Calculated properties

| formula | space group | functional | result |
|---|---|---|---|
| Ag$_{2}$MnF$_{5}$ (silver manganese fluoride) | C2/c | r2SCAN+U | C46 -5.1 GPa |
| intermetallic Ti$_{2}$VIr | P4$_{2}$/mmc | r2SCAN | C11 316 GPa; C12 116 GPa; C13 145 GPa; C33 357 GPa; C44 58.1 GPa; C66 75.2 GPa |
| intermetallic Zr$_{2}$Ti$_{3}$Bi$_{2}$ | C2/m | r2SCAN | C11 149 GPa; C12 72.4 GPa; C13 57.7 GPa; C22 133 GPa; C23 78.6 GPa; C33 151 GPa |
| AgC$_{3}$N$_{2}$H$_{6}$S | P-1 | r2SCAN+rVV10 | C44 7.4 GPa; C55 14.5 GPa; C66 7.0 GPa; C14 -0.6 GPa; C15 -8.6 GPa; C16 -4.4 GPa |
| W$_{3}$MoB$_{4}$ (tungsten molybdenum boride) | Imm2 | r2SCAN | C44 240 GPa; C55 238 GPa; C66 267 GPa |
| intermetallic TaCu$_{2}$Zn$_{3}$ | P4/mmm | r2SCAN | C11 219 GPa; C12 112 GPa; C13 129 GPa; C33 171 GPa; C44 113 GPa; C66 68.8 GPa |
| magnesium orthosilicate | P-3m1 | r2SCAN | C11 187 GPa; C12 82.0 GPa; C13 65.5 GPa; C33 363 GPa; C44 84.8 GPa; C14 11.5 GPa |
| GaAlP2S8 | P222 | r2SCAN+rVV10 | C44 5.6 GPa; C55 6.2 GPa; C66 0.0 GPa |
| Pb3O(BO3)F | Pbcm | r2SCAN+rVV10 | C44 15.5 GPa; C55 12.8 GPa; C66 14.1 GPa |
| La2Mg4RuPt | Amm2 | r2SCAN | C11 73.4 GPa; C12 54.1 GPa; C13 35.4 GPa; C22 81.4 GPa; C23 34.4 GPa; C33 99.0 GPa |
| Zn$_{2}$Sn$_{2}$SbAs$_{3}$ | C2 | r2SCAN+rVV10 | C44 43.7 GPa; C55 30.1 GPa; C66 43.0 GPa; C15 -10.2 GPa; C25 -0.1 GPa; C35 10.3 GPa |
| alumohydrocalcite (CaAl$_{2}$(CO$_{3}$)$_{2}$(OH)$_{4}$·4H$_{2}$O) | - | r2SCAN+rVV10 | C44 15.0 GPa; C55 37.0 GPa; C66 10.9 GPa; C14 -1.6 GPa; C15 -4.3 GPa; C16 -1.0 GPa |
| intermetallic Zr$_{2}$Pd$_{2}$Zn$_{3}$ | C2/m | r2SCAN | C44 70.5 GPa; C55 54.4 GPa; C66 40.7 GPa; C15 -7.2 GPa; C25 0.9 GPa; C35 14.2 GPa |
| intermetallic NbCoZn$_{2}$ | F-43m | r2SCAN | C11 185 GPa; C12 136 GPa; C44 90.5 GPa |
| Ce2Ir3Si5 | Ibam | r2SCAN | C11 292 GPa; C12 114 GPa; C13 104 GPa; C22 267 GPa; C23 103 GPa; C33 239 GPa |
| CrFe2Ni6 | Fmmm | r2SCAN | C11 249 GPa; C12 146 GPa; C13 162 GPa; C22 254 GPa; C23 154 GPa; C33 284 GPa |